Calculations on a substitutional Cd impurity at the Al site in α-Al₂O₃ (R3̄c, no. 167) (charge -1, atom: O with 3 Al at 1.81 to 1.93 Å and 1 Cd at 2.32 Å, 2.3 Å from the defect) with r2SCAN ΔSCF (remark: such values missed their lab check) yield an O 1s core-level shift (CLS) referenced to the ideal bulk crystal of -1.06 eV, an O 1s BE shift due to initial-state effects, relative to the perfect lattice of -0.96 eV and a final-state contribution to the O 1s core-level shift relative to the perfect crystal of -0.10 eV.
Calculations on an O atom (in C5HF6O2; bonded to C, and to In of the surface) of reacted hexafluoroacetylacetone (enol) (split into C5HF6O2 (on In and Zn) and H (on O)) on bare amorphous InGaZnO₄ substrate (surface concentration Γ = 0.86 nm⁻²) with r2SCAN ΔSCF on r2SCAN+rVV10 geometries (remark: not checked against measurements; one small patch, and a learned potential made the glass; other products may be lower) yield a core-level O 1s binding-energy shift (relative to O bonded to C in gaseous Hhfac) of -0.69 eV, an initial-state part of the O 1s shift (relative to O bonded to C in gaseous Hhfac) of 0.79 eV and a final-state (screening) part of the O 1s shift (relative to O bonded to C in gaseous Hhfac) of -1.48 eV.
Calculations on an O atom (bonded to 1 Ga at 1.91 Å, 1 In at 2.16 Å and 1 Hf at 2.27 Å; 2.9 Å from the defect's centre; 2.1 Å into the amorphous In3GaZn2O8 from the interface) at N on O's site with added H (charge 0; 2.4 Å into the amorphous In3GaZn2O8 from the interface) in a stack of amorphous HfO₂ on an amorphous In₃GaZn₂O₈ substrate with PBEsol ΔSCF on HSE06 geometries (remark: atoms' shifts narrowly missed their lab check; one small model of the interface; a lower structure may be missing) yield an O 1s binding energy shift relative to the average inside the defect-free amorphous In₃GaZn₂O₈ of -0.17 eV, an initial-state O 1s CLS vs. the mean line of the defect-free a-In₃GaZn₂O₈ interior of -0.05 eV and a ΔBE(O 1s), final-state component, w.r.t. avg. BE inside defect-free a-In₃GaZn₂O₈ of -0.12 eV.
Calculations on an O atom (neighbours Ga at 1.90 Å (which has 5 O), Zn at 1.91 Å (4 O), Zn at 2.01 Å (5 O), Zn at 2.22 Å (4 O)) in amorphous mixed oxide of indium, gallium and zinc in the atomic proportions 1:3:6 (pristine, quenched model 4) with HSE06 ΔSCF on r2SCAN geometries (remark: not checked against measurements; a learned potential made the glass) yield an O 1s core-level binding energy shift relative to the O average in the defect-free film of 0.04 eV.